Calculations on the H-elimination step cyclo[C(CHCH2)CHCHCHCHCH]* → cyclo[C(CHCH)CHCHCHCHCH]* + H* on an Mo(321) slab with optB88-vdW//rev-vdW-DF2 (remark: not checked against measurements) yield an energy change of the surface reaction, each species adsorbed on its own of -0.19 eV.
Calculations on the reaction NH2* + BuSH → SBu* + NH3 (BuSH = butanethiol) on α-cristobalite SiO2(101) with 4.9 NH2 per nm² (1.63 nm² cell) with HSE06-D3(BJ)//r2SCAN+rVV10 (remark: not checked against measurements; the slab has a lower form; the surface is metastable, as it has a lower form) yield a reaction energy from the separated reactants to the separated products of -0.11 eV.